Calculated properties

the reaction SiH2OH* → SiH2* + OH* on Mo/Si-terminated tetragonal MoSi2(110) by harmonic transition-state theory on r2SCAN+rVV10//rev-vdW-DF2 (remark: the same calculation in rev-vdW-DF2 missed its lab check on barriers) → 200 °C forward rate constant, log10(k/s⁻¹) 4.2, 300 °C forward rate constant, log10(k/s⁻¹) 5.6, 400 °C forward rate constant, log10(k/s⁻¹) 6.5, log10 of the reverse reaction rate per site in s⁻¹ at unit coverages and 300 °C 4.9
surface reaction Ti(N(CH3)2)2(NH3)Cl2* -> Ti(N(CH3)2)2(NH3)Cl* + Cl* on TiN(100) exposing both N and Ti in the top layer by harmonic transition-state theory on optB88-vdW//rev-vdW-DF2 (remark: the same calculation in rev-vdW-DF2 missed its lab check on barriers) → 200 °C forward rate constant, log10(k/s⁻¹) 2.2, 300 °C forward rate constant, log10(k/s⁻¹) 3.9, 400 °C forward rate constant, log10(k/s⁻¹) 5.2
bond cleavage in CH3CH2I* yielding CH2CH2I* and H* on the (111) facet of Rh after preadsorption of 1.9 C5H4Et per nm², 1.57 nm² surface supercell by harmonic transition-state theory on RPBE//rev-vdW-DF2 (remark: the barrier may be too high, as the path starts above the reactants' lowest state; only an estimate, as no saddle converged; may be too fast, as any rise to the separated fragments isn't counted; a reactant or product has no intact minimum; further bonds break past the saddle) → 200 °C forward rate constant, log10(k/s⁻¹) -3.1, 300 °C forward rate constant, log10(k/s⁻¹) -0.4, 400 °C forward rate constant, log10(k/s⁻¹) 1.5
reaction Ti(cyclo[CCHCHCHCH])(N(CH3)2)3* → Ti(N(CH3)2)3* + cyclo[CCHCHCHCH]* on Si/Ti-terminated C54-TiSi2(131) (axes a < b < c) by harmonic transition-state theory on r2SCAN+rVV10//rev-vdW-DF2 (remark: the same calculation in rev-vdW-DF2 missed its lab check on barriers; an adsorbate's ring lies on the surface, and has nearly left its metal; the barrier may be too low, as DFT didn't follow the whole path) → 200 °C forward rate constant, log10(k/s⁻¹) 7.9, 300 °C forward rate constant, log10(k/s⁻¹) 9.0, 400 °C forward rate constant, log10(k/s⁻¹) 9.7
decomposition of SiH4* to SiH3* + H* over silicon-terminated NiSi2(111) with preadsorbed nickel (15.6 atoms/nm²), 1.15 nm² surface supercell by harmonic transition-state theory on optB88-vdW//rev-vdW-DF2 (remark: the same calculation in rev-vdW-DF2 missed its lab check on clean surfaces' barriers) → 200 °C forward rate constant, log10(k/s⁻¹) 12.3, 300 °C forward rate constant, log10(k/s⁻¹) 12.3, 400 °C forward rate constant, log10(k/s⁻¹) 12.4, log10 of the reverse reaction rate per site in s⁻¹ at unit coverages and 300 °C 12.0, log10 of the fraction of gas-phase collisions with the surface that lead to reaction at 300 °C 0.0
the reaction Ir(cod)(Cp)* + O* → Ir(cyclo[CCHCHCHCH])(cod)* + OH* on Ir(211) precovered with 7.7 O per nm², 1.82 nm² cell, cod: 1,5-cyclooctadiene by harmonic transition-state theory on rev-vdW-DF2 (remark: this method missed its lab check on clean surfaces' barriers; the barrier may be too low, as DFT didn't follow the whole path; may be too fast, as any rise to the separated fragments isn't counted) → log10 of the forward rate constant in s⁻¹ at 200 °C, per site at unit coverages 6.5, log10 of the forward rate constant in s⁻¹ at 300 °C, per site at unit coverages 7.6, log10 of the forward rate constant in s⁻¹ at 400 °C, per site at unit coverages 8.4
surface step CH3O* + NH3* → CH3OH* + NH2* on the Hf/N-terminated (100) face of HfN by harmonic transition-state theory on rev-vdW-DF2 (remark: this method missed its lab check on barriers; a lower minimum lies just before the saddle) → log10 of the forward rate constant in s⁻¹ at 200 °C, per site at unit coverages 1.0, log10 of the forward rate constant in s⁻¹ at 300 °C, per site at unit coverages 2.8, log10 of the forward rate constant in s⁻¹ at 400 °C, per site at unit coverages 4.1
MoF6* → MoF5* + F* on Mo(321) precovered with 10.8 NH/nm², 1.11 nm² surface supercell by harmonic transition-state theory on r2SCAN+rVV10//rev-vdW-DF2 (remark: the same calculation in rev-vdW-DF2 missed its lab check on clean surfaces' barriers; the layer rearranges into a higher form than its reference, and a lower one may exist; may be too fast, as any rise to the separated fragments isn't counted; further bonds break past the saddle) → 200 °C forward rate constant, log10(k/s⁻¹) -1.7, 300 °C forward rate constant, log10(k/s⁻¹) 0.5, 400 °C forward rate constant, log10(k/s⁻¹) 2.1, log10(s_r) at 300 °C, with s_r the reactive sticking coefficient without blocking by the layer 0.0
reaction AlH3(N(CH3)3)* → AlH3* + N(CH3)3* on Al/Rh-terminated RhAl(110) precovered with 15.8 Rh per nm², 1.01 nm² surface supercell by harmonic transition-state theory on rev-vdW-DF2 (remark: this method missed its lab check on clean surfaces' barriers; an adsorbed state may be short-lived; it may split as it lands; only an estimate, as no saddle converged; may be too fast, as any rise to the separated fragments isn't counted) → 200 °C forward rate constant, log10(k/s⁻¹) -4.8, 300 °C forward rate constant, log10(k/s⁻¹) -1.6, 400 °C forward rate constant, log10(k/s⁻¹) 0.6
dissociation of adsorbed AlH(CH3)2 into adsorbed AlH(CH3) and CH3 on the Al/Ir-terminated IrAl(110) surface bearing 7.8 Cl atoms per nm², 1.02 nm² surface supercell by harmonic transition-state theory on RPBE//rev-vdW-DF2 (remark: an adsorbed state may be short-lived; it may split as it lands; the saddle has no imaginary mode on a rigid slab; the surface itself rearranges; the layer rearranges into a higher form than its reference, and a lower one may exist; the barrier may be too low, as DFT didn't follow the whole path) → 200 °C forward rate constant, log10(k/s⁻¹) 1.4, 300 °C forward rate constant, log10(k/s⁻¹) 3.3, 400 °C forward rate constant, log10(k/s⁻¹) 4.6
the reaction MoO2Br2* → MoOBr2* + O* on Si-terminated Mo3Si(110) precovered with 7.4 Cl per nm², 1.35 nm² cell by harmonic transition-state theory on optB88-vdW//rev-vdW-DF2 (remark: the same calculation in rev-vdW-DF2 missed its lab check on clean surfaces' barriers; the layer rearranges into a higher form than its reference, and a lower one may exist; the saddle has no imaginary mode on a rigid slab; may be too fast, as any rise to the separated fragments isn't counted) → 200 °C forward rate constant, log10(k/s⁻¹) 2.5, 300 °C forward rate constant, log10(k/s⁻¹) 4.1, 400 °C forward rate constant, log10(k/s⁻¹) 5.2
reaction Al(CH3CH(CH2)CH3)(Me-amd)* → Al(Me-amd)* + CH3CH(CH2)CH3* on Al/Cu-terminated θ-CuAl2(101), Me-amd: N,N'-dimethylacetamidinate by harmonic transition-state theory on optB88-vdW//rev-vdW-DF2 (remark: the same calculation in rev-vdW-DF2 missed its lab check on barriers) → 200 °C forward rate constant, log10(k/s⁻¹) 5.9, 300 °C forward rate constant, log10(k/s⁻¹) 7.1, 400 °C forward rate constant, log10(k/s⁻¹) 8.0, log10 of the reverse reaction rate per site in s⁻¹ at unit coverages and 300 °C 9.9